compound & functional & remark & result \\
\hline
Ac$_2$O$_3$(01$\bar{1}$1) [P$\bar{3}$m1]/As$_2$Te$_3$(001) [C2/m] & r2SCAN+rVV10 & - & work of separation 0.453 J/m²; shortest distance across 2.86 Å; interface dipole -0.550 eV \\
Ba$_2$ZrO$_4$(001) [I4/mmm]/NaBr(100) [Fm$\bar{3}$m] & r2SCAN+rVV10 & - & work of separation 0.689 J/m²; shortest distance across 2.49 Å; interface dipole -2.03 eV \\
Cu(001)/TeO$_2$(101) (paratellurite structure) & r2SCAN+rVV10 & this method failed a lab check: a work of adhesion's change between two substrates & work of separation 0.850 J/m²; work of adhesion (at most twice the metal's surface energy) 0.853 J/m²; contact angle 125 degrees \\
P21/m NbSe3(10-1) on Pm-3m HoHg(110) & r2SCAN+rVV10 & - & work of separation 1.74 J/m²; shortest distance across 2.81 Å; contact potential 0.967 eV \\
Pm-3n Mo3Ge(111) on Pm-3m Sr3SnO(111), fit 4 & r2SCAN+rVV10 & - & work of separation 2.72 J/m²; shortest distance across 2.92 Å; contact potential 1.32 eV \\
R-3m MgCN2(11-20) on R-3m RbSmS2(11-20), fit 2 & r2SCAN+rVV10 & - & work of separation 0.790 J/m²; shortest distance across 2.46 Å; interface dipole 0.436 eV \\
CaGe$_2$O$_5$(100) [P$\bar{1}$]/Sb$_2$TeSe$_2$(0001) [R3m] & r2SCAN+rVV10 & - & work of separation 0.325 J/m²; shortest distance across 2.93 Å; interface dipole 0.363 eV \\
Pt(100) [Fm$\bar{3}$m]/Ca(100) [Fm$\bar{3}$m] & r2SCAN+rVV10 & - & work of separation 3.79 J/m²; shortest distance across 2.87 Å; contact potential 2.95 eV \\
CaCl$_2$(100) [Pnnm]/Ge(100) [Fd$\bar{3}$m], lattice match 2 & r2SCAN+rVV10 & - & work of separation 0.321 J/m²; shortest distance across 2.45 Å; interface dipole 0.848 eV \\
Nb(110) [Im$\bar{3}$m]/InGaAs$_2$(112) [P$\bar{4}$m2] [zincblende (110)] & r2SCAN+rVV10 & this method failed a lab check: work of separation & work of separation 2.63 J/m² \\
Bi$_2$SiO$_5$(110) [Cmc2$_1$]/MoS$_2$(0001) [P6$_3$/mmc] & r2SCAN+rVV10 & - & work of separation 0.257 J/m²; shortest distance across 3.07 Å; interface dipole -0.359 eV \\
Bi$_2$O$_3$(010) [P2$_1$/c]/GdNbO$_4$(010) [C2/c], lattice match 2 & r2SCAN+rVV10 & - & work of separation 0.527 J/m²; shortest distance across 2.29 Å; interface dipole -0.716 eV \\
CuBSe$_2$(110) [I$\bar{4}$2d]/Y$_2$Ti$_2$O$_7$(110) [Fd$\bar{3}$m] & r2SCAN+rVV10 & - & work of separation 0.796 J/m²; shortest distance across 1.36 Å; interface dipole 1.89 eV \\
P6/mmm Li3N(10-10) on I41/a BaWO4(112) & r2SCAN+rVV10 & - & work of separation 0.695 J/m²; shortest distance across 1.90 Å; interface dipole -0.409 eV \\
CaCrO$_4$(110) [I4$_1$/amd]/Si$_3$Ge(210) [P$\bar{4}$m2] [diamond structure (310)] & r2SCAN+rVV10 & - & work of separation 1.11 J/m²; shortest distance across 1.67 Å; interface dipole 0.432 eV \\
Fm-3m ThGe(100) on I-4 Ni3P(110) & r2SCAN+rVV10 & - & work of separation 2.50 J/m²; shortest distance across 2.41 Å; contact potential -1.06 eV \\